Computed values

RbPt$_2$Se$_3$ (R-3m, #166) / r²SCAN+rVV10 / cell volume per atom 26.2 Å³/atom
Nd3Si2O8Cl (Pnma) / r²SCAN / root-mean-square displacement of Nd along one axis at 0 K 0.031 Å / root-mean-square displacement of Si along one axis at 0 K 0.040 Å / root-mean-square displacement of O along one axis at 0 K 0.057 Å / root-mean-square displacement of Cl along one axis at 0 K 0.058 Å